HfO2 (No. 14), baddeleyite-type, a < b < c setting, β = 100°, fully relaxed uniaxial tension in the [100] direction / HSE06 on r²SCAN geometries (remark: on a coarse k-mesh that may miss the band edges) / band gap (at r2SCAN's highest stress): 5.00 eV
AlN (No. 186), ordered alloy formed by replacing 1 out of every 6 Al atoms with Sc, wurtzite phase, neutral Al5ScN6 cell with P31m symmetry, sheared on the (10-10) plane in the [-12-10] direction, all other stresses relaxed to zero / HSE06 on r²SCAN geometries (remark: on a coarse k-mesh that may miss the band edges) / band gap (from the highest filled to the lowest empty level, so zero if the guest adds carriers, at r2SCAN's highest stress): 4.65 eV
Si3N4 (No. 176), (10-10) cleavage through a layer of interstitial H, beta-Si3N4 lattice, H sheet density of 4.53 per nm², i.e. 1 per 2D primitive cell, cell with no net charge, parted where the atomic layers are 1.24 Å apart, both halves ending in Si / r²SCAN (remark: on a k-mesh that may miss the band edges) / calculated band gap (rigidly separated, far apart): 0.00 eV
SiC (F-43m), in shear on (111) along [1-10], other stresses relaxed / r²SCAN (remark: on a coarse k-mesh that may miss the band edges) / band gap (at r2SCAN's highest stress): 0.00 eV
LiNbO3 (R3c), LiNbO3-type structure, in shear on (0001) along [2-1-10], other stresses relaxed / r²SCAN (remark: on a k-mesh that may miss the band edges) / calculated band gap (at 14% shear strain): 3.87 eV / calculated band gap (at 14.8% shear strain): 3.85 eV / calculated band gap (at 15.8% shear strain): 3.82 eV / calculated band gap (at 17.5% shear strain): 3.76 eV
Σ27 (115)[1-10] symmetric tilt grain boundary in rock-salt MgO / HSE06 (remark: from thin grains and few k-points, so it can be tenths of an eV off; the two grains' band edges are offset, which narrows the gap) / calculated band gap: 4.84 eV / highest occupied level relative to the bulk valence band maximum: 0.00 eV / lowest empty level relative to the bulk conduction band minimum: -1.53 eV
Σ51 (551)[1-10] symmetric tilt grain boundary in diamond-cubic C / HSE06 (remark: from thin grains and few k-points, so it can be tenths of an eV off) / calculated band gap: 4.69 eV / highest occupied level relative to the bulk valence band maximum: -0.03 eV / lowest empty level relative to the bulk conduction band minimum: -0.70 eV
GaAs (No. 216), uniaxial deformation normal to the (100) planes, Poisson effect suppressed / HSE06 on r²SCAN geometries (remark: on a coarse k-mesh that may miss the band edges) / band gap (at r2SCAN's highest stress): 0.00 eV
InAs (No. 216), cleavage along the (110) plane, cleaved between atomic layers 2.16 Å apart, each surface terminated by both In and As / r²SCAN (remark: on a k-mesh that may miss the band edges) / calculated band gap (at a rigid opening of 1.05 Å): 0.06 eV / calculated band gap (at a rigid opening of 1.4 Å): 0.06 eV / calculated band gap (at a rigid opening of 1.9 Å): 0.07 eV / calculated band gap (at a rigid opening of 2.6 Å): 0.13 eV / calculated band gap (at a rigid opening of 3.6 Å): 0.20 eV
Σ7 (321)[-111] symmetric tilt grain boundary in diamond-cubic Si / PBEsol (remark: from thin grains and few k-points, so it can be tenths of an eV off) / calculated band gap: 0.79 eV
Ge (No. 227), ordered alloy formed by replacing 1 out of every 8 Ge atoms with Si, neutral Ge7Si supercell, space group P-43m, (111)[11-2] shear, all other stress components relaxed / r²SCAN (remark: on a k-mesh that may miss the band edges) / calculated band gap (from the highest filled to the lowest empty level, so zero if the guest adds carriers, at 0% shear strain): 0.49 eV / calculated band gap (from the highest filled to the lowest empty level, so zero if the guest adds carriers, at 1.4% shear strain): 0.41 eV / calculated band gap (from the highest filled to the lowest empty level, so zero if the guest adds carriers, at 3.5% shear strain): 0.27 eV / calculated band gap (from the highest filled to the lowest empty level, so zero if the guest adds carriers, at 7% shear strain): 0.00 eV / calculated band gap (from the highest filled to the lowest empty level, so zero if the guest adds carriers, at 10.5% shear strain): 0.00 eV / calculated band gap (from the highest filled to the lowest empty level, so zero if the guest adds carriers, at 14% shear strain): 0.00 eV
free-standing monolayer WSe2 (2H) under 4% biaxial tension / dielectric-dependent range-separated hybrid r²SCAN / calculated band gap: 1.95 eV
free-standing monolayer SnSe (puckered) / G0W0 from r²SCAN / calculated band gap: 2.22 eV
GaN (No. 186), B4 phase, fixed isotropic pressure 4 GPa, tensile axis [2-1-10], all other stresses relaxed, hydrostatic state as the reference for stress and strain / HSE06 on r²SCAN geometries (remark: on a coarse k-mesh that may miss the band edges) / band gap (at r2SCAN's highest stress): 2.01 eV
free-standing monolayer 1T-SnSe2 / HSE06 / calculated band gap: 1.52 eV
free-standing monolayer WS2 (2H) under 2% biaxial tension / HSE06 / calculated band gap: 1.87 eV